Simulation summary

According to LDA, tetragonal (P42/nmc) HfO2 with Si on 18.8% of the cation sites (stress-free, one quasi-random Hf26Si6O64 cell) (remark: not checked against measurements; the tetragonal cell is distorted, and is tetragonal only on average) has a direction-averaged optical permittivity of 4.87. At the r2SCAN+rVV10 on rescaled r2SCAN geometries level, the V_C–F complex in tantalum carbide (Fm-3m) (F with 6 Ta and 12 C neighbors, incl. vacancy formation, μ_F from HF with H2 released, μ_C from pure C) (remark: not checked against measurements) shows an E_sol (no ZPE) of 1.12 eV and a ΔE_sol (with r2SCAN ZPE correction) of 1.04 eV. At the r2SCAN+rVV10 level, SiH4 adsorbed on bare ZrN(100) (coverage 0.73 per nm², intact) (remark: the program warned about an electronic state) shows a substrate deformation energy E_def,sub of 0.30 eV, a ΔE_def of the adsorbate of 4.58 eV, a ΔE_int of the deformed adsorbate and slab of -6.13 eV, a nonlocal correlation contribution to the adsorption energy (dispersion) of -0.26 eV, a ΔZPE of adsorption of 0.02 eV and a largest harmonic wavenumber of the adsorbed species of 1710 cm^-1. At the r²SCAN level, an O atom (bonded to 1 H at 0.99 Å, 1 Si at 1.67 Å and 1 Ti at 2.19 Å; bonded to the added H; 2.1 Å into the amorphous SiO2 from the electrode's outer plane) at interstitial H (2.3 Å into the amorphous SiO2 from the electrode's outer plane) in a stack of HfO2/SiO2 (both amorphous) between (001)-oriented TiN electrodes with O added at an areal density of 1.7 nm⁻² (remark: one small model of the interface) shows a Bader charge on O in the ground state of -1.48 e and an occupancy gain of the atom carrying the core hole (states within about ±1 eV of EF) of 0.00. According to transition-state theory on r2SCAN+rVV10 with PBEsol's prefactor, an isolated Mo adatom on Ru(0001) with 25% Mn in the top layer (remark: not checked against measurements; the program warned about an electronic state; the added element's arrangement is assumed) has a hopping rate per path in the easiest direction at 25 °C of 2.2e-09 s⁻¹, a hopping rate per path in the easiest direction at 100 °C of 4e-05 s⁻¹, a hopping rate per path in the easiest direction at 250 °C of 2.9 s⁻¹ and a hopping rate per path in the easiest direction at 400 °C of 1500 s⁻¹. At the ωB97M-V//ωB97X-D3(BJ) level, the gas-phase dissociation MgCpBr⁺ → MgCp + Br⁺ (remark: not checked against measurements) shows a dissociation energy at 0 K of 7.23 eV. According to RPBE//rev-vdW-DF2, the surface reaction SiClF* → SiCl* + F* on the Si-terminated PtSi(011) surface (axes b < a < c) (remark: not checked against measurements) has a reaction energy relative to isolated adsorbed species, without coadsorbate interactions of -0.42 eV. According to rev-vdW-DF2//r2SCAN+rVV10, the reaction [C2H3O2]* + HfCl4 → Cl* + [C2H3O2]HfCl3 at a full inhibitor layer of acetic acid (bound by AcOH + NH2* → C2H3O2* + NH3; 4.3 per nm²) on NH2/NH-terminated amorphous Si3N4 (4.3 NH2/nm², 4.3 NH/nm²) (1.16 nm² supercell) (remark: not checked against measurements; its edge-sharing tetrahedra may be unusually reactive; one patch of a glass that a learned potential made; the slab has a lower form) has an apparent barrier (transition state vs. separated reactants) of 1.18 eV, an activation barrier from the adsorbed state of 2.69 eV, a ΔE, separated reactants → adsorbed products of -0.30 eV and a reaction energy from the separated reactants to the separated products of 0.18 eV.